* amorphous InGaZnO4 (a-InGaZnO4), O atom (bonded to 1 Ga and 2 Zn; 2.83 Å from the defect) at an O vacancy holding one H (charge +1; as H on metal; the missing O was bonded to 2 In, 1 Ga and 1 Zn; nearest metals In at 2.0 Å, Zn at 2.1 Å, Ga at 2.2 Å, In at 2.8 Å and Zn at 3.2 Å): HSE06 on r2SCAN geometries (remark: such values missed their lab check; a learned potential made the glass) quadrupole coupling C_Q of ¹⁷O 5.90 MHz